Simulation summary

Mn3Co4Ga intermetallic (I4/mmm), (100)-oriented surface, t_film = 7.9 Å
functional: HSE06
magnetic moment: 2.25 μB/atom

NiPt intermetallic (P3m1), (11-20)-oriented surface, t_film = 8.0 Å
functional: MGGAC
magnetic moment: 0.68 μB/atom

NiFe intermetallic (I41/amd), (110)-oriented surface, t_film = 9.9 Å
functional: HSE12s
magnetic moment: 2.08 μB/atom

SmCd2 intermetallic, (10-10)-oriented slab, thickness ~9 Å, Ag replacing the outermost Cd atoms
functional: PBEsol
magnetic moment: 2.10 μB/atom

CoPd4Al5 intermetallic (P4/mmm), (110)-oriented surface, t_film = 4.2 Å
functional: PBEsol
magnetic moment: 0.00 μB/atom

CrPd3Au (C2/c), (110) surface, 8.6 Å film
functional: MS1
remark: not the ground state
magnetic moment: 0.73 μB/atom

HfCrFeAl intermetallic (F-43m), (110)-oriented surface, t_film = 6.5 Å
functional: PBEsol
magnetic moment: 0.96 μB/atom

U2Co2Sn (P4/mbm)
functional: PBEsol
magnetic moment: 0.25 μB/atom

AuCoF6 (gold cobalt fluoride) (P-1), freestanding sheet, 3 layers thick
functional: HSE06
magnetic moment: 0.50 μB/atom

Fe6Co (R-3)
functional: PBEsol
magnetic moment: 2.20 μB/atom

K2AgNiBr6 (R-3)
functional: PBEsol
magnetic moment: 0.08 μB/atom

VSn3SSe7 (Cm)
functional: r2SCAN+D3(BJ)
magnetic moment: 0.08 μB/atom

RhMnSe4 (P-1)
functional: LDA
magnetic moment: 0.45 μB/atom

Ir4Pt2Al3Co3 intermetallic (I4/mmm)
functional: PBEsol
magnetic moment: 0.38 μB/atom

Co2Pt6Ni intermetallic (Fmmm), (010)-oriented surface, t_film = 22.5 Å
functional: r2SCAN
magnetic moment: 0.80 μB/atom

CoNi3Cu2 intermetallic (P4mm), (110)-oriented surface, t_film = 3.5 Å
functional: r2SCAN+rVV10
magnetic moment: 0.73 μB/atom

VWSn intermetallic (I4/mmm), (110)-oriented surface, t_film = 8.9 Å
functional: r2SCAN
magnetic moment: 0.33 μB/atom

MnSe2O5 (C2/c), (001) surface, 5.1 Å film
functional: HISS
magnetic moment: 0.62 μB/atom

VSnS2Se2 (Pm)
functional: LDA
magnetic moment: 0.11 μB/atom

Pt5Ni4 intermetallic, (001)-oriented slab, thickness ≈ 8 Å, indexed as {210} in the underlying cubic cell, Cu substituted for the outermost Ni
functional: MVS
magnetic moment: 0.40 μB/atom

CoAgCu4 (P4mm), (110) surface, 7.3 Å film
functional: r2SCAN
magnetic moment: 0.30 μB/atom

CoCu intermetallic (R-3m), (10-11)-oriented surface, t_film = 4.3 Å
functional: PBEsol
magnetic moment: 0.84 μB/atom

Ru6Co8CuAg (P1)
functional: HSE06
magnetic moment: 1.20 μB/atom

Mn2Rh3Ge (manganese rhodium germanide) (P-3m1)
functional: WC
magnetic moment: 1.49 μB/atom